crystal  symmetry  case  theory  remark  classical capture barrier from the configuration-coordinate curves (electron capture at charge -1) [eV]
monoclinic HfO2  P21/c  Cu on Hf's site, net spin 2 μB at charge -1 and 1 μB at charge -2, in a metastable form at charge -1  DFT-HSE06  such barriers missed their lab check, and real ones can be far lower  1.43